First-principles data

When threefold-coordinated Si atom bonded to two Si and one O, close to the interface of HfO2/SiO2 on Si(001) (0.6 Å into the Si from interface 1, the upper (001) face of Si against SiO2, total charge 0, reaction: Si• + H2S → Si-SH + H) is calculated with HSE06 (remark: one path at one site in one model; the released atom ends up bonded, not free; not checked against measurements), the EIS − E(DB⁰) − E(H2S, gas) is 1.00 eV and the relative energy of the final state (zero: separated neutral dangling bond and H2S gas molecule) is -0.01 eV.